Calculated properties

Gallium at the zirconium position paired with chlorine at the oxygen position in monoclinic zirconium dioxide (space group P21/c, no. 14) (charge +1, spin 1/2, on the O site with 3 Zr at a mean 2.09 Å, about C1 symmetry, nucleus: Zr with 7 O at 2.06 to 2.37 Å, 2.11 Å from the atom with the most spin) was studied in PBEsol on HSE06 geometries (remark: this charge is never the stable one; the isotropic part lacks core polarization), where its ⁹¹Zr dipolar hyperfine term T (A∥ = a_iso + 2T) equals 0.32 MHz.